DFT results

HSE06 ΔSCF on r2SCAN geometries predicts that the metal atom (of those within 4 Å) whose 1s level changes most at an O vacancy (charge +2) in a-InGaZnO4 cooled at a rate of 3 × 10¹² K/s (remark: not checked against measurements; a learned potential made the glass; without the cell's charged background, about 0.2 eV higher per unit of positive charge; some sites aren't minima in HSE06; most sites include a lasting rearrangement of the glass) has a core-level Ga 2p binding-energy shift (relative to its element's mean in the defect-free film, mean over 11 sites where that is Ga) of 0.60 eV, a core-level Ga 2p binding-energy shift (relative to its element's mean in the defect-free film, lowest of 11 sites where that is Ga) of -0.46 eV, a core-level Ga 2p binding-energy shift (relative to its element's mean in the defect-free film, highest of 11 sites where that is Ga) of 1.76 eV, a core-level Ga 2p binding-energy shift (relative to its element's mean in the defect-free film, mean over the 4 sites where it's bonded to 3 O) of 1.23 eV and a core-level Ga 2p binding-energy shift (relative to its element's mean in the defect-free film, mean over the 5 sites where it's bonded to 4 O) of 0.12 eV.
DD-RSH-CAM gives Pt_Te in paratellurite (TeO2) (remark: not converged with the cell's size; spin-orbit coupling matters here, and is left out; less sure for a partly filled d or f shell; the carriers may be the host's own; a charge may not be stable; the host's gap may be too wide) a transition level above valence band (-2/-4) of 3.74 eV and a transition level below conduction band (-2/-4) of 1.23 eV.
optB88-vdW//rev-vdW-DF2 predicts that SiHCl3 adsorbed on Si-terminated IrSi(011) (axes b < a < c) precovered with 2.5 CH2CHCH2 per nm² (1.57 nm² cell) (remark: the same calculation in rev-vdW-DF2 missed its lab check on clean surfaces) has an adsorption energy (negative if bound) of -0.52 eV and a change in adsorption energy from the clean surface (positive if weaker) of 0.03 eV.
r2SCAN predicts that an In atom (bonded to 5 O; 2.14 Å from the defect) at an O vacancy with one H 3.5 Å away (charge -1; as H on metal; the missing O was bonded to 2 In and 1 Ga; the metals nearest to the vacant site are In at 1.7 Å, In at 1.8 Å, In at 2.1 Å, In at 3.0 Å and In at 3.6 Å) in amorphous InGaZnO_x (In/Ga/Zn molar ratio 4/1/1) (remark: such values missed their lab check, which had only other elements; a learned potential made the glass; it may ionize in a larger cell; metals trap two of the electrons, and in HSE06 such forms are almost never as stable as charge +1) has a quadrupole coupling C_Q of ¹¹⁵In of -201 MHz and a field-gradient asymmetry η of 0.76.
r2SCAN predicts that He interstitial at a threading edge dislocation in SiC [P63mc, No. 186] (4H polytype, Burgers vector 1/3⟨11-20⟩, line along [0001], glide plane (1-100), lowest core structure found, one defect per 10.1 Å of line) has a distance from He to its nearest atom (in the bulk, charge 0) of 2.01 Å, a Löwdin charge of He (in the bulk, charge 0) of 0.11 e and a relaxation volume (in the bulk, charge 0) of 3.5 Å³.
HSE06 gives Tc_Si in α-quartz SiO2 (charge -1, spin 2, about C2 symmetry, nucleus: O with 1 Si at 1.58 Å and 1 Tc at 1.96 Å, 1.96 Å from the atom with the most spin, mean of 2 alike) a principal ¹⁷O hyperfine value (smallest in size) of -2.90 MHz, a principal ¹⁷O hyperfine value (middle in size) of -6.69 MHz, a principal ¹⁷O hyperfine value (largest in size) of -11.5 MHz and a core-polarization part of the isotropic ¹⁷O hyperfine coupling of 3.54 MHz.
r2SCAN+rVV10 predicts that a single Y atom adsorbed on a free-standing 1H-MoS2 monolayer containing one substitutional Nb at one Mo site (at the transition state for passing through) has a distance from the sheet's mid-plane of 0.00 Å, a Bader charge of Y of 1.58 e, a Hirshfeld moment of Y of 0.07 μB, a net spin moment of 0.0 μB, a shortest Y-Mo distance of 2.43 Å and a shortest Y-S distance of 2.46 Å.
LDA on r2SCAN+rVV10 geometries gives a freestanding (100)-oriented ZrO2 thin film 6 cation layers thick, cut from the ferroelectric orthorhombic Pca2_1 phase (polar axis c, 1×2 cell, bare, doped with 2 Lu for Zr and 1 O vacancy per 51 Å² cell, dopants in the middle layers) (remark: not checked against measurements; the doped film is only metastable; includes a rearrangement of a face) a solution energy (taking up bixbyite Lu2O3 and giving off monoclinic ZrO2) of 0.434 eV per Lu and a magnitude of the change on doping in the vacuum-level step of 0.25 eV.
r2SCAN-D4//ωB97X-D3(BJ) gives the bimolecular gas-phase exchange VCl4 + SiH2I2 → VCl3I + SiH2ClI (remark: not checked against measurements) a reaction enthalpy at 298 K of -12.3 kJ/mol.
r2SCAN+rVV10 gives a freestanding (010)-oriented brookite (Pbca) TiO2 film 6 cation layers thick (indexed on a 9.2 × 5.4 × 5.1 Å cell, with 2 H2O taken up on each face per 47 Å² cell) (remark: not checked against measurements; sensitive to the arrangement of H) a magnitude of the difference between its faces' vacuum levels of 0.00 eV and a change in ionisation energy from the bare film (from the bulk band edge, mean of both faces) of -0.33 eV.
r2SCAN+rVV10 gives a gain peak (mostly the antisymmetric C-H stretch of CH3 bonded to Al) in the infrared difference spectrum (after less before, reacting groups only, field normal to the surface, 20 cm-1 line width) of the step O-H* + AlMe3 → O-AlMe2* + CH4 on hydroxylated m-HfO2(-111) with 2.3 terminal and 2.3 bridging OH groups per nm² (1.3 nm² cell) (remark: such values missed their lab check in r2SCAN+rVV10; the product may have lower forms) a harmonic wavenumber of 3068 cm-1.
r2SCAN predicts that AuCu(100) surface [P4/mmm, No. 123] (L10 structure, 16.1 Å slab, relaxed in the 1×1 cell, cut between atomic planes 2.01 Å apart, with Cu and Au outermost on both sides) has a work function of 4.9 eV.
r2SCAN+rVV10 predicts that 2H-WS2 (P63/mmc) with Zr on 4.17% of the W sites (7.7×10²⁰ cm⁻³) (bulk layered crystal, periodic array of neutral dopants, at the undoped r2SCAN+rVV10 lattice, site symmetry -6m2) (remark: not checked against measurements) has a mean nearest-neighbor distance of Zr of 2.509 Å, a displacement of Zr from the lattice site of 0.00 Å and a mean nearest-neighbor distance of the replaced atom in the undoped host of 2.409 Å.
PBEsol ΔSCF on HSE06 geometries predicts that an O atom (bonded to 1 Al at 1.80 Å, 1 Ga at 1.90 Å and 2 Zn at 2.01 to 2.19 Å; 2.6 Å from the defect's centre; 0.4 Å into the amorphous Al2O3 from the interface) at an O vacancy with added N (charge +2; spin moment 1 μB; 0.6 Å into the amorphous InGaZn4O7 from the interface) in a stack of a-Al2O3/a-InGaZn4O7 stack (remark: atoms' shifts narrowly missed their lab check; one small model of the interface; the mean of any spin-split line; includes a wider rearrangement of the stack) has a core-level O 1s binding-energy shift (relative to the mean line inside the amorphous Al2O3 without the defect) of 0.50 eV.
r2SCAN+rVV10 predicts that KTaO3 (perovskite) (stress-free, space group Pm-3m) (remark: not checked against measurements) has a shortest pseudocubic lattice constant of 3.982 Å, a middle pseudocubic lattice constant of 3.982 Å, a longest pseudocubic lattice constant of 3.982 Å, a volume per formula unit of 63.14 Å³ and a largest displacement from an ideal site of 0.00 Å.
HSE06 gives Ba_Zr in zircon-type ZrSiO4 (remark: the host's gap may be too narrow) a transition level above valence band (0/-1) of 0.85 eV, a transition level below conduction band (0/-1) of 5.61 eV, a transition level above valence band (-1/-2) of 1.18 eV and a transition level below conduction band (-1/-2) of 5.27 eV.